Simulation summary

Task: estimate the PET-OMAD-S (machine-learned potential) result for a (100) slab of BaAg2In2 in No. 129 (4.8 Å film) (remark: doubtful: the cells may differ in a second way, such as a distortion that only some of them made, so their differences needn't come from the stated change).
Answer: γ_surf 0.7 J/m^2

Q: What does PBEsol give for a (001) slab of HfNbAg in No. 129 (9.6 Å film)?
A: The γ_surf is 3.3 J/m^2.

Q: What does PBEsol give for the (101) surface of Zr4GeSi in P4/mcc (6.2 Å film)?
A: The γ_surf is 2.1 J/m^2.

Task: estimate the LDA result for a (100) slab of Cd4FeOSe4 in No. 82 (4.5 Å film) (remark: doubtful: it includes the strain energy of another functional's geometry).
Answer: γ_surf 0.6 J/m^2

Q: What does HSE06 give for the (001) surface of Ti2Au in I4/mmm (5.6 Å film) (remark: doubtful: it includes the strain energy of another functional's geometry)?
A: The γ_surf is 3.2 J/m^2.

Q: What does LDA give for the (001) surface of NbGaF6 in Fm-3m (4.5 Å film) (remark: doubtful: it includes the strain energy of another functional's geometry)?
A: The γ_surf is 0.1 J/m^2.

Q: What does PET-OMat-S (machine-learned potential) give for the (101) surface of TaIr in I41/amd (10.6 Å film)?
A: The γ_surf is 2.8 J/m^2.

Q: What does PBEsol give for a (100) slab of ScNiCu in No. 63 (3.9 Å film)?
A: The γ_surf is 1.8 J/m^2.

Task: estimate the r2SCAN result for a (010) slab of TiNbMo4 in No. 65 (14.3 Å film).
Answer: γ_surf 4.0 J/m^2

Q: What does r2SCAN+rVV10 give for the (110) surface of TiFeCoSn in F-43m (4.2 Å film) (remark: doubtful)?
A: The γ_surf is 1.9 J/m^2.

Task: estimate the r2SCAN result for a (10-10) slab of Zr3Au3Cu2 in No. 189 (11.9 Å film).
Answer: γ_surf 1.7 J/m^2

Task: estimate the MS0 result for a (11-20) slab of FrZnAs in No. 187 (10.6 Å film) (remark: doubtful: it includes the strain energy of another functional's geometry).
Answer: γ_surf 0.3 J/m^2